First-principles data

an extra Au atom in amorphous HfO2, charge +3, mean over cells' lowest sites; DFT (r2SCAN) (remark: this method missed its lab check; a learned potential made the glass); nearest-neighbour distance from Au: 1.94 Å